At the LAK on r2SCAN geometries level, a Ga atom (bonded to 4 O; to 5 O without the defect; 2.77 Å from the defect) at interstitial H (charge -1; as H on metal; nearest metals In at 1.8 Å, In at 2.0 Å, Ga at 2.8 Å, Ga at 2.8 Å and In at 3.2 Å) in amorphous oxide of In and Ga in the atomic ratio 1:5 (remark: such values missed their lab check; a learned potential made the glass; usually not the lowest form at this charge; includes a lasting rearrangement of the glass) shows a NQCC C_Q for Ga-71 of -20.8 MHz. At the LAK on r2SCAN geometries level, a Ga atom (bonded to 5 O; 3.77 Å from the defect) at an O vacancy holding one H (charge -1; as H on metal; the missing O was bonded to 3 Ga; nearest metals Ga at 1.4 Å, Ga at 1.5 Å, Ga at 2.6 Å, Ga at 2.8 Å and Ga at 3.4 Å) in amorphous Ga2O3 (remark: such values missed their lab check; a learned potential made the glass; the structure isn't a minimum in HSE06; metals trap two of the electrons) shows a NQCC C_Q for Ga-71 of 19.5 MHz. According to LAK on r2SCAN geometries, a Ga atom (with a share of the trapped electrons; neighbours O at 1.86, 1.87 and 2.00 Å; nearest metal Ga at 2.47 Å; 1.52 Å from the defect) at an O vacancy (charge 0; the missing O was bonded to 3 Ga; nearest metals Ga at 1.5 Å, Ga at 1.7 Å, Ga at 2.5 Å, Ga at 3.3 Å and Ga at 3.5 Å) in a-In–Ga–Zn–O with cation ratio In:Ga:Zn = 1:4:1 (remark: such values missed their lab check; a learned potential made the glass) has a NQCC C_Q for Ga-71 of 24.2 MHz and a η$_Q$ of 0.63. At the HSE06 on r2SCAN geometries level, a Ga atom (bonded to 4 O; 3.43 Å from the defect) at interstitial H (charge +1; as a hydroxyl; nearest metals Ga at 2.4 Å, Ga at 2.7 Å, Ga at 2.7 Å, Ga at 3.4 Å and In at 3.5 Å) in a-In–Ga–Zn–O with cation ratio In:Ga:Zn = 2:3:1 (remark: such values missed their lab check; a learned potential made the glass) shows a NQCC C_Q for Ga-71 of 25.4 MHz. According to HSE06 on r2SCAN geometries, a Ga atom (neighbours O at 1.82, 1.83, 1.84 and 1.97 Å; nearest metal Ga at 3.07 Å; 2.31 Å from the defect) at interstitial H (charge +1; as a hydroxyl; nearest metals Ga at 2.3 Å, In at 2.6 Å, In at 2.6 Å, Ga at 2.7 Å and Ga at 2.7 Å) in amorphous oxide of In and Ga in the atomic ratio 1:2 (remark: such values missed their lab check; a learned potential made the glass) has a NQCC C_Q for Ga-71 of 26.1 MHz and a η$_Q$ of 0.45. According to r2SCAN with semicore states, a Ga atom (bonded to 4 O at 1.84 to 1.89 Å) in amorphous oxide of Ga and Zn in the atomic ratio 5:1 (quenched structure 6, no defects) (remark: such values missed their lab check; a learned potential made the glass) has a NQCC C_Q for Ga-71 of 17.8 MHz. According to LAK on r2SCAN geometries, a Ga atom (bonded to 4 O; 3.39 Å from the defect) at interstitial H (charge -1; as a hydroxyl; nearest metals Zn at 2.3 Å, Ga at 2.5 Å, Ga at 3.1 Å, Zn at 3.4 Å and Ga at 3.4 Å) in amorphous Ga-Zn oxide (Ga:Zn = 2:1) (remark: such values missed their lab check; a learned potential made the glass; metals trap two of the electrons) has a NQCC C_Q for Ga-71 of -16.5 MHz. According to r²SCAN, a Ga atom (bonded to 4 O; 3.84 Å from the defect) at an O vacancy with one H 2.9 Å away (charge -1; as H on metal; the missing O was bonded to 1 In, 1 Ga and 2 Zn; the metals nearest to the vacant site are Ga at 1.7 Å, In at 1.9 Å, Zn at 2.2 Å, Zn at 2.3 Å and In at 3.6 Å) in a-In–Ga–Zn–O with cation ratio In:Ga:Zn = 3:2:1 (remark: such values missed their lab check; a learned potential made the glass; it may ionize in a larger cell; metals trap two of the electrons, and in HSE06 such forms are almost never as stable as charge +1) has a NQCC C_Q for Ga-71 of 13.1 MHz and a η$_Q$ of 0.10. At the r2SCAN with semicore states level, a Ga atom (bonded to 5 O at 1.87 to 2.02 Å) in amorphous oxide of In and Ga in the atomic ratio 1:1 (quenched structure 8, no defects) (remark: such values missed their lab check; a learned potential made the glass) shows a NQCC C_Q for Ga-71 of 16.7 MHz. At the r²SCAN level, a Ga atom (bonded to 4 O; 3.68 Å from the defect) at an O vacancy (charge +2; the missing O was bonded to 3 Zn; nearest metals Zn at 2.1 Å, Zn at 2.7 Å, Zn at 2.7 Å, Ga at 3.2 Å and Zn at 3.3 Å) in amorphous oxide of Ga and Zn in the atomic ratio 1:2 (remark: such values missed their lab check; a learned potential made the glass; includes a lasting rearrangement of the glass) shows a NQCC C_Q for Ga-71 of 12.6 MHz and a η$_Q$ of 0.61. According to LAK on r2SCAN geometries, a Ga atom (with a share of the trapped electrons; neighbours O at 1.85, 1.93 and 1.98 Å; nearest metal Ga at 2.55 Å; 1.46 Å from the defect) at an O vacancy (charge 0; the missing O was bonded to 2 Ga and 1 Zn; nearest metals Ga at 1.3 Å, Ga at 1.5 Å, Zn at 3.1 Å, Ga at 3.9 Å and In at 3.9 Å) in InGaZnO$_4$ (amorphous, low density, 5.24 g/cm³) (remark: such values missed their lab check; a learned potential made the glass) has a NQCC C_Q for Ga-71 of -27.5 MHz and a η$_Q$ of 0.63. At the HSE06 on r2SCAN geometries level, a Ga atom (bonded to 4 O; 1.79 Å from the defect) at an O vacancy (charge +2; the missing O was bonded to 2 Ga and 1 Zn; nearest metals Ga at 1.8 Å, Zn at 2.5 Å, Ga at 2.6 Å, Ga at 2.7 Å and Ga at 3.4 Å) in amorphous oxide of Ga and Zn in the atomic ratio 1:1 (remark: such values missed their lab check; a learned potential made the glass; includes a lasting rearrangement of the glass) shows a NQCC C_Q for Ga-71 of 24.9 MHz.